{"formula": "Mn3Cd3Se4Te2", "sg": "P3m1", "case": "on the lattice of Mg3Mn3Se4Te2", "xc": "r²SCAN", "max. atomic spin moment ms [μB]": 4.503}
{"formula": "Cu2SiO4", "sg": "I-42d", "case": "+0.8% biaxial strain in the (001) plane", "xc": "HSE", "max. atomic spin moment ms [μB]": 0.806, "strain energy Es [meV per atom]": 0.824, "average in-plane stress (tensile positive) [GPa]": 1.504}
{"formula": "RhLi3O4", "sg": "Cmmm", "case": "+1% biaxial strain in the (010) plane", "xc": "LDA", "max. atomic spin moment ms [μB]": 0.906}
{"formula": "CoAgCuBr4", "sg": "I-4", "xc": "PBE0", "max. atomic spin moment ms [μB]": 2.658}
{"formula": "OsNaF6", "sg": "R-3m", "xc": "HSE", "max. atomic spin moment ms [μB]": 1.723}
{"formula": "VBaF6", "sg": "R-3m", "xc": "r²SCAN+rVV10", "max. atomic spin moment ms [μB]": 0.838}
{"formula": "CuSiO3", "sg": "Pmma", "case": "-1.5% uniaxial strain along [010]", "xc": "rev-vdW-DF2+U", "remark": "not the ground state", "max. atomic spin moment ms [μB]": 0.721}
{"formula": "GaMnInF6", "sg": "P312", "xc": "mTASK", "max. atomic spin moment ms [μB]": 4.743}
{"formula": "MoN2F4", "sg": "P-1", "case": "at 1 GPa", "xc": "rVV10", "max. atomic spin moment ms [μB]": 1.198}
{"formula": "2H-VTe2", "xc": "HSE06+D3(BJ)", "max. atomic spin moment ms [μB]": 1.326}
{"formula": "CuKCs2F6", "sg": "Fm-3m", "xc": "r²SCAN+rVV10", "max. atomic spin moment ms [μB]": 1.230}
{"formula": "Mn4ZnS2Te3", "sg": "R3m", "xc": "HSE", "max. atomic spin moment ms [μB]": 4.654}